Simulation summary

ωB97X-D3(BJ) gives the transition state for Al(CH3)3 + SiF(OSiH3)3 → Al(CH3)2F + Si(CH3)(OSiH3)3 in the gas phase (singlet path; second reactant: a molecular model of a fluoride; surface modeled: silica) a Al-C distance (breaking bond) of 2.05 Å, a Al-C Mayer bond order (breaking bond) of 0.68, a Si-F distance (breaking bond) of 1.73 Å, a Si-F Mayer bond order (breaking bond) of 0.67, a Al-F distance (forming bond) of 1.88 Å and a Al-F Mayer bond order (forming bond) of 0.46.
ωB97X-D3(BJ) predicts that gaseous AlMe3(NCMe) (name: (acetonitrile)trimethylaluminium) has a Al-C distance (center to ligand) of 1.974 Å, a Al-N distance of 2.084 Å, a C-Al-C angle of 117 degrees and a C-Al-N angle of 99 degrees.
ωB97X-D3(BJ) gives the gas-phase reaction Al(CH3)3 + cyclo[OSiH2OSiH2] → Al(OSiH2OSiH2CH3)(CH3)2 (second reactant: a molecular model of a siloxane ring of two Si; surface modeled: silica) a Al-C distance (reacting bond in the first reactant) of 1.96 Å, a Al-C Mayer bond order (reacting bond in the first reactant) of 1.05, a Hirshfeld charge on the Al in the first reactant of 0.59 e, a Si-O distance (reacting bond in the second reactant) of 1.68 Å, a Si-O Mayer bond order (reacting bond in the second reactant) of 1.06 and a Hirshfeld charge on the Si at the reaction site in the second reactant of 0.5 e.
PBE0-D3(BJ) gives gaseous AlH(CH3)2 a Al-C distance (centre to ligand) of 1.953 Å, a Al-H distance (centre to ligand) of 1.594 Å, an intrinsic atomic orbital charge on the central Al of 1.03 e and a Bader charge on the central Al of 2.27 e.
ωB97X-D3(BJ) predicts that gaseous AlMe(hfac)⁺ (singlet, cation of: (hexafluoroacetylacetonato)(methyl)aluminium) has a Al-C distance (center to ligand) of 1.896 Å, a Al-O distance (center to ligand) of 1.765 Å, a smallest C-Al-O angle of 131 degrees, a largest C-Al-O angle of 132 degrees and a O-Al-O angle of 97 degrees.
ωB97X-D3(BJ) gives the reactant complex of the gas-phase ligand exchange Rh(CH2CHCHCH2)Cp + AlH3 → RhH(CH2CHCHCH2) + AlH2Cp (singlet state) a Al-C distance (bond that the reaction forms) of 3.42 Å and a Al-C Mayer bond order (bond that the reaction forms) of 0.05.
ωB97X-D3(BJ) predicts that the transition structure for formation of Al(CH3)Cl2 and SiH2ClCH3 via gas-phase ligand exchange of Al(CH3)2Cl with SiH2Cl2 (on the singlet potential energy surface) has a Al-C distance (breaking bond) of 2.07 Å, a Al-C Mayer bond order (breaking bond) of 0.60, a Si-Cl distance (breaking bond) of 2.37 Å, a Si-Cl Mayer bond order (breaking bond) of 0.60, a Al-Cl distance (forming bond) of 2.22 Å and a Al-Cl Mayer bond order (forming bond) of 0.73.
ωB97X-D3(BJ) gives the product complex of the gas-phase ligand exchange Al(CH3CH(CH3)O)(CH3)2 + AlCl3 → Al(CH3CH(CH3)O)(CH3)Cl + Al(CH3)Cl2 (singlet state) a Al-C distance (bond that the reaction breaks) of 4.38 Å, a Al-C Mayer bond order (bond that the reaction breaks) of 0.00, a Al-Cl distance (bond that the reaction breaks) of 4.35 Å, a Al-Cl Mayer bond order (bond that the reaction breaks) of 0.00, a Al-Cl distance (bond that the reaction forms) of 2.11 Å and a Al-Cl Mayer bond order (bond that the reaction forms) of 1.15.
ωB97X-D3(BJ) predicts that the gas-phase reaction between AlH(CH3)2 and SiF2 yielding the insertion product AlH(SiF2CH3)(CH3) has a Al-C distance (broken bond, in the product) of 3.74 Å, a Al-C Mayer bond order (broken bond, in the product) of 0.00, a Al-Si distance (new bond in the product) of 2.46 Å, a Al-Si Mayer bond order (new bond in the product) of 0.89, a Si-C distance (new bond in the product) of 1.85 Å and a Si-C Mayer bond order (new bond in the product) of 1.12.
ωB97X-D3(BJ) gives the transition structure for formation of AlH(CH3)Cl and SiHCl2CH3 via gas-phase ligand exchange of Al(CH3)2Cl with SiH2Cl2 (on the singlet potential energy surface) a Al-C distance (breaking bond) of 2.06 Å, a Al-C Mayer bond order (breaking bond) of 0.64, a Si-H distance (breaking bond) of 1.60 Å, a Si-H Mayer bond order (breaking bond) of 0.52, a Al-H distance (forming bond) of 1.69 Å and a Al-H Mayer bond order (forming bond) of 0.40.
ωB97X-D3(BJ) gives the product complex of the gas-phase ligand exchange IrCp(CO)2 + Al(CH3)3 → Ir(CH3)(CO)2 + Al(CH3)2Cp (singlet state) a Al-C distance (bond that the reaction forms) of 2.33 Å and a Al-C Mayer bond order (bond that the reaction forms) of 0.70.
ωB97X-D3(BJ) gives the transition state of the gas-phase ligand exchange Ru(dmpd)2 + Al(CH3)3 → Ru(dmpd)(CH3) + Al(dmpd)(CH3)2 (singlet path, step 1 of 2; dmpd: 2,4-dimethylpentadienyl) a Al-C distance (bond that the reaction forms) of 2.35 Å and a Al-C Mayer bond order (bond that the reaction forms) of 0.35.
ωB97X-D3(BJ) predicts that the gas-phase silylation reaction Al(CH3)3 + SiHCl3 → Al(SiCl3)(CH3)2 + CH4 has a Al-C distance (reacting bond in the first reactant) of 1.96 Å, a Al-C Mayer bond order (reacting bond in the first reactant) of 1.05, a Hirshfeld charge on the Al in the first reactant of 0.59 e, a H-Si distance (reacting bond in the second reactant) of 1.47 Å and a H-Si Mayer bond order (reacting bond in the second reactant) of 0.94.
ωB97X-D3(BJ) predicts that an intermediate of the gas-phase ligand exchange MoCp(CO)2(NO) + AlCl3 → MoCl(CO)2(NO) + AlCpCl2 (singlet, both breaking and forming bonds present) has a Al-C distance (bond that the reaction forms) of 1.99 Å and a Al-C Mayer bond order (bond that the reaction forms) of 1.05.
ωB97X-D3(BJ) predicts that gaseous AlMe3(py)⁻ (doublet, anion of: trimethyl(pyridine)aluminium) has a Al-C distance (center to ligand) of 2.005 Å, a Al-N distance of 1.930 Å, a smallest C-Al-C angle of 111 degrees, a largest C-Al-C angle of 112 degrees and a C-Al-N angle of 107 degrees.
ωB97X-D3(BJ) gives the product adduct in the gas-phase ligand-exchange reaction of Al(C2H5)3 with AlH3 to give AlH(C2H5)2 and AlH2(C2H5) (singlet state) a Al-C distance (bond that the reaction breaks) of 3.79 Å, a Al-C Mayer bond order (bond that the reaction breaks) of 0.00, a Al-H distance (bond that the reaction breaks) of 1.73 Å, a Al-H Mayer bond order (bond that the reaction breaks) of 0.48, a Al-H distance (bond that the reaction forms) of 1.75 Å and a Al-H Mayer bond order (bond that the reaction forms) of 0.46.
PBE0-D3(BJ) predicts that gaseous AlEt3(thf) (thf: tetrahydrofuran) has a Al-C distance (centre to ligand) of 1.989 Å, a Al-O distance (centre to ligand) of 1.980 Å, an intrinsic atomic orbital charge on the central Al of 1.05 e and a Bader charge on the central Al of 2.35 e.
ωB97X-D3(BJ) gives the gas-phase protonolysis TS for AlH(CH3)2 + N2H4 → AlH(NH2NH)(CH3) + CH4 (on the singlet potential energy surface) a Al-C distance (breaking bond) of 2.18 Å, a Al-C Mayer bond order (breaking bond) of 0.58, a H-N distance (breaking bond) of 1.35 Å, a H-N Mayer bond order (breaking bond) of 0.38, a Al-N distance (forming bond) of 1.92 Å and a Al-N Mayer bond order (forming bond) of 0.74.
ωB97X-D3(BJ) predicts that the product adduct in the gas-phase ligand-exchange reaction of In(CH3)3 with AlI3 to give In(CH3)2I and Al(CH3)I2 (singlet state) has a Al-C distance (bond that the reaction forms) of 1.94 Å and a Al-C Mayer bond order (bond that the reaction forms) of 1.17.
ωB97X-D3(BJ) predicts that the transition state of the gas-phase ligand exchange Ni(CH2CHCH2)Cp + AlCl3 → Ni(CH2CHCH2)Cl + AlCpCl2 (singlet path, step 1 of 2) has a Al-C distance (bond that the reaction forms) of 2.08 Å and a Al-C Mayer bond order (bond that the reaction forms) of 0.73.
ωB97X-D3(BJ) predicts that the reactant complex of the gas-phase reaction Al(CH3CH(CH3)O)(CH3)2 + B(OH)(OSiH3)2 → Al(OB(OSiH3)2)(CH3CH(CH3)O)(CH3) + CH4 (singlet; second reactant: a molecular model of boron's hydroxyl; surface modeled: silica) has a Al-C distance (bond that the reaction breaks) of 1.95 Å, a Al-C Mayer bond order (bond that the reaction breaks) of 1.16, a H-O distance (bond that the reaction breaks) of 0.96 Å, a H-O Mayer bond order (bond that the reaction breaks) of 0.90, a Al-O distance (bond that the reaction forms) of 1.89 Å and a Al-O Mayer bond order (bond that the reaction forms) of 0.62.
ωB97X-D3(BJ) predicts that the reactant complex of the gas-phase reaction Al(CH3)3 + SiF(OSiH3)3 → Al(CH3)2F + Si(CH3)(OSiH3)3 (singlet; second reactant: a molecular model of a fluoride; surface modeled: silica) has a Al-C distance (bond that the reaction breaks) of 1.97 Å, a Al-C Mayer bond order (bond that the reaction breaks) of 1.03, a Si-F distance (bond that the reaction breaks) of 1.58 Å, a Si-F Mayer bond order (bond that the reaction breaks) of 1.23, a Al-F distance (bond that the reaction forms) of 3.58 Å and a Al-F Mayer bond order (bond that the reaction forms) of 0.00.
ωB97X-D3(BJ) predicts that the gas-phase ligand exchange Pt(MeCp)(CH3)3 + AlH3 → PtH(CH3)3 + AlH2(MeCp) has a Al-C distance (new bond in the second product) of 2.22 Å, a Al-C Mayer bond order (new bond in the second product) of 1.86 and a Hirshfeld charge on the Al in the second product of 0.39 e.
ωB97X-D3(BJ) gives the transition state of the gas-phase reaction Al(CH3CH(CH3)O)(CH3)2 + Si(NH2)4 → Al(CH3CH(CH3)O)(CH3)(NH2) + Si(CH3)(NH2)3 (singlet path; second reactant: a molecular model of an amino group; surface modeled: silicon nitride) (remark: another of the model's groups binds in the highest saddle, which may lie too low) a Al-C distance (breaking bond) of 2.25 Å, a Al-C Mayer bond order (breaking bond) of 0.61, a Si-N distance (breaking bond) of 1.80 Å, a Si-N Mayer bond order (breaking bond) of 0.93, a Al-N distance (forming bond) of 2.01 Å and a Al-N Mayer bond order (forming bond) of 0.56.